Computed values

According to r²SCAN, interstitial Mg in diamond cubic Si in Fd-3m has a distance from the Mg atom to its nearest neighbour, Si (charge +2) of 2.48 Å.